We ran GGA-PBE on Mo3WO12 (Pm) (remark: doubtful: it includes the strain energy of another functional's geometry) and found that its E_f is -2.0 eV atom⁻¹.
We ran RPBE on Ni3Pt3FeCu (P-4m2) (remark: doubtful: it includes the strain energy of another functional's geometry) and found that its E_f is -0.2 eV atom⁻¹.
When Tl2La (P6_3/mmc) is calculated with GGA-PBEsol, the E_f is -0.4 eV atom⁻¹.
When Ag4GeCS6 (Cm) is calculated with PET-MAD-S 1.6 (machine-learned potential), the E_f is -0.1 eV atom⁻¹.